[Ge(C3H3O4)(OH)3(H2O)](aq), trigonal bipyramidal, singlet, ligand bound by 1 carboxyl O, protonated at carboxyl O; ligand, in any protonation state: malonate by B3LYP-D4/C-PCM with 12 explicit outer waters => ⟨r(Ge–O_carboxyl)⟩ 1.961 Å, mean bond length ⟨Ge–OH⟩ 1.793 Å, average Ge–OH₂ bond length 1.951 Å, no. of H-bonds donated to outer H₂O 3, number of hydrogen bonds accepted from outer-sphere water molecules 6
HfO2:Sr (6.25 cat%) in the monoclinic P21/c phase with compensating V_O on 3.12% of sites, cell and ions relaxed to zero stress, single Hf30Sr2O62 SQS cell by r²SCAN+rVV10 (remark: not checked against measurements) => E − E_Pca2_1 -4.5 meV per formula unit
clean (10-10) facet of AlN, ordered monolayer of the thiol C18H38S (R-SH → RS* + H*, R = octadecyl, H* on a surface anion) by optB88-vdW on rev-vdW-DF2 geometries (remark: not checked against measurements; a small difference, which magnifies errors) => reaction energy per additional molecule as coverage goes from 2.59 to 3.24 nm⁻² (negative if favourable) -4.9 eV, reaction energy per additional molecule as coverage goes from 3.24 to 4.32 nm⁻² (negative if favourable) -5.2 eV
bare (110) face of tungsten, inhibitor layer of methoxytrimethylsilane (bound by SiMe3(OMe) → SiC4H11O* + ½ H2), 1.48 nm² supercell, coverage of 0.7 molecules/nm² by r²SCAN+rVV10 => work function (WF) 3.91 eV
polar orthorhombic HfO2 (space group 29) with cation-site Cd at 9.38% and compensating O vacancies on 4.69% of the O sublattice, at zero stress, single quasirandom Hf29Cd3O61 supercell without domain walls, tensor axes: 1 long axis, 3 along P (P = 0 in fluorite) by DFT-HSE06 (remark: not checked against measurements) => piezoelectric constant e33 -0.85 C/m2, piezoelectric constant e31 -0.56 C/m2, piezoelectric constant e32 -1.17 C/m2, piezoelectric constant e15 0.26 C/m2, piezoelectric constant e24 0.57 C/m2
the reaction CH3CHCH2* → CH3CCH2* + H* on Si-terminated tetragonal WSi2(112) by r²SCAN+rVV10//rev-vdW-DF2 (remark: not checked against measurements) => energy change of the surface reaction, each species adsorbed on its own 0.06 eV
hydrogenated amorphous carbon (a-C:H) with 36% H (modelled as C96H54), reaction C=C + H2O → C(OH)-CH of one molecule with one C=C bond, lowest found in a search over such bonds by PBE0-D3(BJ) on r²SCAN+rVV10 geometries (remark: the same calculation in r2SCAN+rVV10 missed its lab check on reaction energies; the glass is a bond-switching model) => reaction energy ΔE referenced to the isolated molecule and the bare glass, negative if favorable -0.93 eV
Co (P63/mmc, no. 194), uniaxial tension along [2-1-10] superimposed on a constant hydrostatic tensile stress of 2 GPa, other stress components relaxed, stress and strain relative to the hydrostatic state by DFT-PBEsol => ΔV/V0 at 10% tensile strain 2.9 %
Na (Im-3m, no. 229) by DFT-PBEsol => cell parameter a 4.171 Å [measured: a = 4.28 Å]
Al(N(CH3)3) adsorbed on Al-terminated θ-CuAl2(001) by RPBE//rev-vdW-DF2 (remark: the same calculation in rev-vdW-DF2 missed its lab check) => formation energy referenced to solid Al and gas-phase CH4, NH3 and H2 2.90 eV
the reaction Ru(cymene)(chd)* + O* → Ru(cyclo[C(CH(CH3)2)CHCHC(CH2)CHCH])(chd)* + OH* on Ru(0001), chd: 1,3-cyclohexadiene, cymene: p-cymene by RPBE//rev-vdW-DF2 => ΔE‡ from the separately adsorbed reactants 1.41 eV
AsH3/a-HfO2 with 6.7 surface OH groups per nm², adsorbed without dissociation, 0.84/nm² by HSE06-D3//r²SCAN+rVV10 (remark: not checked against measurements; one small patch, and a learned potential made the glass) => energy of adsorption, negative when adsorption is favorable -0.68 eV
alpha-quartz SiO2 (P3221), C on Si's site next to Ga on Si's site, charge 0, spin 1/2, about C1 symmetry, nucleus: Si with 4 O at 1.61 to 1.62 Å, 3.52 Å from the atom with the most spin by DFT-HSE06 => net spin within the atom's Voronoi cell 0.000 electrons
amorphous Ga-Zn oxide (Ga:Zn = 1:5), O atom (bonded to 3 Zn at 1.86 to 1.90 Å), defect-free, quenched sample 2 by HSE06 on r²SCAN geometries (remark: such values missed their lab check; a learned potential made the glass) => ¹⁷O NMR quadrupolar coupling parameter C_Q 4.55 MHz
an O vacancy with added N near the interface of amorphous Al2O3 on amorphous InGa3Zn2O8, 2.6 Å into the amorphous InGa3Zn2O8 from interface 1 by DFT-HSE06 (remark: one site in one model; a metastable level; the glass itself may hold the carrier; this method missed its lab check) => +1/0 trap level above the valence band edge of amorphous InGa3Zn2O8 2.85 eV, 0/-1 trap level above the valence band edge of amorphous InGa3Zn2O8 2.00 eV
two-atom system of uncharged Ne and Cl in free space, lowest state found, E(AB) − E(A) − E(B) by scalar-relativistic LDA (remark: not checked against measurements) => interatomic potential at 0.9 Å 55.17 eV, interatomic potential at 1 Å 35.26 eV, interatomic potential at 1.1 Å 23.49 eV, interatomic potential at 1.2 Å 16.23 eV, interatomic potential at 1.3 Å 11.40 eV, interatomic potential at 1.4 Å 7.934 eV
amorphous-phase GaF3, reaction Ga* + F* + SiCl4(g) → GaCl* + SiFCl3(g) at a top Ga atom (originally bonded to 5 F), periodic surface cell, 1.39 nm² in area by r²SCAN+rVV10 (remark: not checked against measurements; one site of one small amorphous model) => reaction energy of the ligand's uptake -0.90 eV
B/P co-doped amorphous silica (3 B and 2 P per 14 Si, Si28B6P4O75 supercell), reaction B-O + HF → B-F + H-O of one molecule with one B-O bond, in the pre-reaction complex at a representative 1.36 Å B–O bond, attacked B coordinated by 3 O, leaving O by 1 B and 1 Si at 127° to the bond by r²SCAN+rVV10 (remark: the glass is a bond-switching model) => B–O distance (attacked atom to leaving atom) 1.36 Å, d(B–F) between the attacked atom and the F from the molecule 4.42 Å, separation between the incoming molecule's F and the transferred H 0.96 Å, distance between the leaving O and the transferred H 5.54 Å
adsorbed CH3NCH2 on ε-TaN(10-11) (N termination) by r²SCAN+rVV10//rev-vdW-DF2 (remark: the same calculation in rev-vdW-DF2 missed its lab check on binding energies) => G_ads (harmonic), 10 Pa, 200 °C -2.21 eV, G_ads (harmonic), 10 Pa, 300 °C -1.94 eV, G_ads (harmonic), 10 Pa, 400 °C -1.66 eV
A15 V3Ir (Pm-3n, no. 223), crystal structure from r2SCAN by r²SCAN + SOC + Boltzmann transport with a constant relaxation time (remark: the same calculation in r2SCAN missed its lab check on Hall coefficients for a constant mean free path; the mean Hall coefficient's sign depends on the scattering that is assumed) => ordinary Hall coefficient for ωcτ ≪ 1 at 295 K (RH < 0 for electrons) 0.384 ×10⁻¹⁰ m³/C
low-density non-crystalline InGaZnO4 (mass density 4.75 g/cm³), Zn atom (bonded to 4 O at 1.89 to 2.32 Å), melt-quench model no. 3, without defects by LAK on r²SCAN geometries (remark: such values missed their lab check; a learned potential made the glass) => ⁶⁷Zn quadrupolar coupling constant C_Q 38.3 MHz
C2H2 on Pt(111) by detailed balance with unit sticking on rev-vdW-DF2 (remark: this method missed its lab check on binding energies) => log₁₀ of the desorption rate coefficient in s⁻¹ at 200 °C -10.9, log₁₀ of the desorption rate coefficient in s⁻¹ at 300 °C -6.0, log₁₀ of the desorption rate coefficient in s⁻¹ at 400 °C -2.6
GaN, F interstitial, charge 0, spin 1/2, about Cs symmetry, nucleus: Ga with 4 N at 1.93 to 1.95 Å, 4.1 Å from the atom with the most spin, mean of 2 alike by DFT-HSE06 (remark: this charge is never the stable one; the sign means little, as η is near 1) => nuclear quadrupole coupling constant (NQCC) of gallium-69 -1.42 MHz, EFG asymmetry parameter η 0.92
gaseous Zn(NHtBu), name: (tert-butylamido)zinc by binary-encounter-Bethe (BEB) theory on Hartree-Fock orbitals with an ωB97M-V threshold (remark: not checked against measurements) => total ionization cross section at an incident electron energy of 50 eV 15.0 Å², total ionization cross section at an incident electron energy of 70 eV 15.9 Å², total ionization cross section at an incident electron energy of 100 eV 15.6 Å², total ionization cross section at an incident electron energy of 200 eV 12.7 Å², total ionization cross section at an incident electron energy of 500 eV 7.72 Å², total ionization cross section at an incident electron energy of 1000 eV 4.79 Å²